## Si0.5Ge0.5(100)-(2×1), with one Cl on each dimer atom, one impact of a neutral 15 eV Ar atom, incident along the normal, aimed at a point 0.1 Å from the highest atom, which is Cl, on a line that passes 0.10 Å from Cl 2.0 Å above the top and 0.75 Å from Ge at the top, slab at 0 K, depths below the host's highest atom, negative above it
r2SCAN molecular dynamics results
remark: one trajectory, not a mean
depth of the projectile (at 1.3 fs): -5.73 Å
depth of the projectile (at 8.9 fs): -5.08 Å
depth of the projectile (at 16.6 fs): -4.43 Å
depth of the projectile (at 25.1 fs): -3.79 Å
depth of the projectile (at 29.5 fs): -3.56 Å
depth of the projectile (at 54.4 fs): -3.58 Å

## p(2×2) asymmetric-dimer model of clean Si(100), one impact of a neutral 50 eV Ar atom, incident at 55° from the normal, on a line that passes 1.52 Å from Si 0.7 Å below the top and 1.34 Å from Si 1.4 Å below the top, slab at 0 K, depths below the host's highest atom, negative above it
r2SCAN molecular dynamics results
remark: one trajectory, not a mean
depth of the projectile (at 0.8 fs): -3.77 Å
depth of the projectile (at 5 fs): -3.40 Å
depth of the projectile (at 9.2 fs): -3.03 Å
depth of the projectile (at 13.4 fs): -2.66 Å
depth of the projectile (at 17.6 fs): -2.29 Å
depth of the projectile (at 21.8 fs): -1.92 Å

## β-Si3N4(0001) carrying 6.0 NH2 and 6.0 NH per nm² and 2.7 nm⁻² of added HCl, one impact of a neutral 25 eV Ar atom, incidence along the normal, b = 1.66 Å to H at height 4.3 Å above the top and b = 1.73 Å to N at height 3.3 Å above the top, aimed 0.1 Å from the highest Si atom, slab at 0 K, depths referenced to the host's highest atom, positive below, negative above
r2SCAN molecular dynamics results
remark: one trajectory, not a mean
depth of the projectile (at 37.7 fs): -2.98 Å
depth of the projectile (at 44.3 fs): -2.37 Å
depth of the projectile (at 54.4 fs): -1.56 Å
depth of the projectile (at 71.3 fs): -0.83 Å
depth of the projectile (at 137.3 fs): 0.59 Å
depth of the projectile (at 242 fs): -0.41 Å

## Mo(110)-(2×1)-O, 0.5 ML O in threefold hollow sites, one impact of a neutral 25 eV Ar atom, incident along the normal, aimed at a point 0.1 Å from the middle of the widest gap between the top atoms, on a line that passes 1.57 Å from Mo 0.1 Å below the top and 1.60 Å from Mo 0.1 Å below the top, slab at 0 K, depth below the host's uppermost atom (above it counts as negative)
r2SCAN molecular dynamics results
remark: one trajectory, not a mean
depth of the projectile (at 35.7 fs): -0.51 Å
depth of the projectile (at 68 fs): -0.20 Å
depth of the projectile (at 119 fs): -1.42 Å
depth of the projectile (at 137 fs): -2.01 Å
depth of the projectile (at 155 fs): -2.63 Å
depth of the projectile (at 191 fs): -3.90 Å

## chlorinated monoclinic HfO2(-111), with 2.3 terminal Cl and 6.9 bridging Cl per nm², one impact of a neutral 50 eV Ar atom, incident along the normal, aimed at a point 0.1 Å from the highest Hf atom, on a line that passes 0.10 Å from Hf at the top and 1.27 Å from O 1.5 Å below the top, slab at 0 K, depths below the host's highest atom, negative above it
r2SCAN molecular dynamics results
remark: one trajectory, not a mean
depth of the projectile (at 26 fs): -1.31 Å
depth of the projectile (at 33.8 fs): -1.72 Å
depth of the projectile (at 40.7 fs): -2.33 Å
depth of the projectile (at 47.4 fs): -2.96 Å
depth of the projectile (at 60.6 fs): -4.22 Å
depth of the projectile (at 67.1 fs): -4.84 Å

## GaN(0001) with 0.75 ML Cl (three per four top-layer Ga atoms), one impact of a neutral 50 eV Ar atom, incidence angle 0° from the normal, closest approach of the incident line 1.65 Å to Cl 1.8 Å up and 1.91 Å to Cl 1.8 Å up from the top, substrate temperature 0 K, depths taken below the uppermost host atom, with negative values above it
r2SCAN molecular dynamics results
remark: one trajectory, not a mean
depth of the projectile (at 0.8 fs): -5.07 Å
depth of the projectile (at 5 fs): -4.42 Å
depth of the projectile (at 9.2 fs): -3.77 Å
depth of the projectile (at 13.5 fs): -3.13 Å
depth of the projectile (at 18 fs): -2.48 Å
depth of the projectile (at 22.9 fs): -1.84 Å

## clean (111)-oriented copper surface, one impact of a neutral 50 eV Ar atom, incident angle 75° (0° = normal), undeflected path 1.68 Å from one Cu and 0.98 Å from a second, both in the top layer, sample at 0 K, depths referenced to the topmost host atom, negative outward
r2SCAN molecular dynamics results
remark: one trajectory, not a mean
depth of the projectile (at 0.8 fs): -3.97 Å
depth of the projectile (at 5 fs): -3.80 Å
depth of the projectile (at 9.2 fs): -3.64 Å
depth of the projectile (at 13.4 fs): -3.47 Å
depth of the projectile (at 17.6 fs): -3.30 Å
depth of the projectile (at 21.8 fs): -3.13 Å

## amorphous SiO2 slab bearing 1.4 free OH groups per square nanometer, one impact of a neutral 25 eV Xe atom, projectile launched perpendicular to the surface, aimed to miss oxygen 0.6 Å deep by 0.34 Å and silicon 1.2 Å deep by 1.46 Å, 0 K substrate, depths taken from the highest host atom, negative above it
r2SCAN molecular dynamics results
remark: one trajectory, not a mean; a learned potential made the glass
depth of the projectile (at 64.3 fs): 0.13 Å
depth of the projectile (at 85.3 fs): 0.71 Å
depth of the projectile (at 176.8 fs): 2.22 Å
depth of the projectile (at 295.3 fs): 3.31 Å
depth of the projectile (at 416.8 fs): 3.11 Å
depth of the projectile (at 578.8 fs): 2.10 Å

## one-layer-thick 2D WSe2, one impact of a neutral 25 eV Xe atom, impinging along the normal 0.1 Å from the topmost W atom, passing 1.84 Å and 1.87 Å from top-layer Se atoms, 0 K substrate, depth positive below the host's top atom, negative above
r2SCAN molecular dynamics results
remark: one trajectory, not a mean
depth of the projectile (at 1.3 fs): -3.82 Å
depth of the projectile (at 11.6 fs): -3.20 Å
depth of the projectile (at 22.3 fs): -2.55 Å
depth of the projectile (at 33.5 fs): -1.90 Å
depth of the projectile (at 46.2 fs): -1.27 Å
depth of the projectile (at 52.7 fs): -1.02 Å

## clean (0001)-oriented ruthenium surface, one impact of a neutral 50 eV Ar atom, incidence: normal, impact parameters: 1.49 Å and 1.54 Å (two first-layer Ru atoms), slab temperature: 0 K, depth origin: topmost host atom, positive downward
r2SCAN molecular dynamics results
remark: one trajectory, not a mean
depth of the projectile (at 29 fs): 0.04 Å
depth of the projectile (at 86 fs): 1.57 Å
depth of the projectile (at 155.6 fs): -0.41 Å
depth of the projectile (at 220.6 fs): -3.03 Å
depth of the projectile (at 261.3 fs): -4.97 Å

## one-layer-thick 2D WS2, one impact of a neutral 5 eV Cl atom, impinging along the normal 0.1 Å from the topmost W atom, passing 1.77 Å and 1.80 Å from top-layer S atoms, 0 K substrate, depth positive below the host's top atom, negative above
r2SCAN molecular dynamics results
remark: one trajectory, not a mean
depth of the projectile (at 1.3 fs): -3.28 Å
depth of the projectile (at 12.9 fs): -2.65 Å
depth of the projectile (at 24.7 fs): -2.02 Å
depth of the projectile (at 41.2 fs): -1.33 Å
depth of the projectile (at 44.2 fs): -1.25 Å
depth of the projectile (at 75.7 fs): -1.45 Å

## clean (100) surface of TiN, one impact of a neutral 25 eV Ar atom, θin = 0°, aimed 0.1 Å from the topmost atom, here N, along a line 0.10 Å from N in the top level and 0.10 Å from Ti 2.2 Å below the top level, surface at 0 K, depth below the host's top atom, negative if above
r2SCAN molecular dynamics results
remark: one trajectory, not a mean
depth of the projectile (at 1.2 fs): -3.57 Å
depth of the projectile (at 7.1 fs): -2.92 Å
depth of the projectile (at 13.1 fs): -2.27 Å
depth of the projectile (at 19.4 fs): -1.63 Å
depth of the projectile (at 23.9 fs): -1.26 Å
depth of the projectile (at 28.5 fs): -0.98 Å